Computed values

Crystal	Symmetry	System	Theory	Result
RhAlO₃	No. 194	-	r2SCAN meta-GGA	V/N 10 Å³ per atom
Sc₂Ge₃Br₁₂	No. 6	-	r2SCAN+rVV10	magnetization M 0.0 μB/atom
Ti2TaB6	P6/mmm	(11-21) surface	r2SCAN meta-GGA	surface energy γ 2.7 J/m^2
CrAl₃O₆	No. 146	-	r2SCAN meta-GGA	mass density 4.32 g cm⁻³; formation energy with respect to competing phases 21 meV/atom; E_coh per atom 6.20 eV atom⁻¹